{"formula": "Ru(CH3C(CH2)CH3)Cl(CO)3 adsorbed on Al-terminated RuAl(100)", "xc": "rev-vdW-DF2", "shortest bond from adsorbate Ru to surface Al [Å]": 2.78, "shortest bond from adsorbate C to surface Al [Å]": 2.04, "shortest bond from adsorbate O to surface Al [Å]": 1.91, "shortest bond from adsorbate Cl to surface Al [Å]": 2.30, "longest Ru-C bond length within the adsorbate [Å]": 2.50, "longest C-C bond length within the adsorbate [Å]": 1.51}